DFT results

| Compound | Case | Theory | Remark | Result |
|---|---|---|---|---|
| gaseous AlMe2(SH) | name: dimethyl(sulfanyl)aluminium | B2GP-PLYP-D3(BJ)//ωB97X-D3(BJ) | not checked against measurements | ionization energy without geometry relaxation 9.75 eV; IP_ad 9.17 eV; adiabatic electron affinity 0.14 eV; E(neutral) − E(anion) at the anion's equilibrium geometry 1.02 eV |
| gaseous PH2(NCO) | name: (isocyanato)phosphine | ωB97M-V//ωB97X-D3(BJ) | not checked against measurements | ionization energy without geometry relaxation 9.91 eV; IP_ad 9.32 eV; adiabatic electron affinity for forming the anion as weakly bound fragments 0.22 eV; E(neutral) − E(anion) at the optimised anion geometry (weakly bound fragments) 2.74 eV |
| gaseous CuCp2 | name: bis(cyclopentadienyl)copper | ωB97M-V//ωB97X-D3(BJ) | not checked against measurements; spin-contaminated | ionization energy without geometry relaxation 7.17 eV |
| gaseous Fe(chd)(CO)2 | name: dicarbonyl(1,3-cyclohexadiene)iron | r2SCAN-D4//ωB97X-D3(BJ) | not checked against measurements; the double hybrid and the other functionals disagree; a ground state's spin is unsure | ionization energy without geometry relaxation 7.47 eV; adiabatic electron affinity 1.81 eV |
| gaseous BOI | name: iodooxoboron | B2GP-PLYP-D3(BJ)//ωB97X-D3(BJ) | not checked against measurements | ionization energy without geometry relaxation 10.98 eV; IP_ad 10.92 eV; adiabatic electron affinity 0.68 eV; E(neutral) − E(anion) at the anion's equilibrium geometry 2.27 eV |
| gaseous RhH(CO)2 | name: dicarbonylhydridorhodium | B2GP-PLYP-D3(BJ)//ωB97X-D3(BJ) | not checked against measurements | ionization energy without geometry relaxation 8.43 eV; IP_ad 8.25 eV; EA_v 1.00 eV; adiabatic electron affinity 1.39 eV; E(neutral) − E(anion) at the anion's equilibrium geometry 2.04 eV |
| gaseous Sc(SH)2 | name: bis(sulfanyl)scandium | r2SCAN-D4//ωB97X-D3(BJ) | not checked against measurements | ionization energy without geometry relaxation 7.01 eV; IP_ad 6.55 eV; EA_v 1.24 eV; adiabatic electron affinity 1.29 eV; E(neutral) − E(anion) at the anion's equilibrium geometry 1.31 eV |
| gaseous BS | name: boron monosulfide | CCSD(T)//ωB97X-D3(BJ) | not checked against measurements | ionization energy without geometry relaxation 11.40 eV; IP_ad 11.19 eV; EA_v 2.18 eV; E(neutral) − E(anion) at the anion's equilibrium geometry 2.38 eV |